Computed values

[optB88-vdW//r2SCAN+rVV10] amorphous HfO2 with 6.7×10¹⁴ OH/cm², reaction HfCl4 → HfCl3* + Cl* at a full inhibitor layer of butyl(dimethylamino)dimethylsilane (bound by SiMe2(nBu)(NMe2) + H* → SiC6H15* + C2H7N; 2.5 per nm²), 1.19 nm² cell (remark: not checked against measurements; one patch of a glass that a learned potential made; the top may be a constrained point on the way into the layer; the top of the way in, as none of the reaction's own was located): transition-state energy (relative to the separated reactants) = 0.89 eV, shift of the transition-state energy by the inhibitor (inhibited less uninhibited surface, each at its best site) = 2.89 eV